Q: What does a test of r²SCAN's magnetic order (no splitting calculated) give for CsFeF3 in P4/mmm?
A: The average altermagnetic splitting ⟨ΔE⟩ from HSE06 is 0.000 eV.